DFT results

| Crystal | Symmetry | System | Theory | Remark | Surface formation energy [J m⁻²] |
|---|---|---|---|---|---|
| monoclinic Sn2B2O7(010) | C2/m, no. 12 | - | DFT-r2SCAN | - | 1.04 |
| Nd2Ni2S | R-3m | (10-17) surface | DFT-r2SCAN | - | 1.18 |
| monoclinic Cs2Sc3O2N2(001) | P21/m, no. 11 | - | DFT-r2SCAN | - | 0.04 |
| PbZn31Te32 | Pm | (010) surface | r2SCAN+rVV10 | - | 0.39 |
| KNbSe2 | R3m | (01-12) surface | r2SCAN+rVV10 | perhaps lowered by a distortion | 0.53 |
| monoclinic CaMo2O7(100) | P21, no. 4 | - | DFT-r2SCAN | - | 0.15 |
| rhombohedral Hf2W3Ru(10-14) | R-3m, no. 166 | - | DFT-r2SCAN | - | 3.07 |
| orthorhombic Ru4Si3(102) | Pnma, no. 62 | - | DFT-r2SCAN | - | 2.30 |
| rhombohedral Y7ScO12(21-31) | R-3, no. 148 | - | DFT-r2SCAN | - | 1.37 |
| Cu2AuTaTe4 | P-42m | (100) surface | r2SCAN+rVV10 | - | 0.53 |
| rhombohedral CeIn(BO3)2(0001) | R-3, no. 148 | - | DFT-r2SCAN | may be polar | 1.41 |
| monoclinic Ca8As2S5(31-4) | C2/m, no. 12 | - | DFT-r2SCAN | - | 0.59 |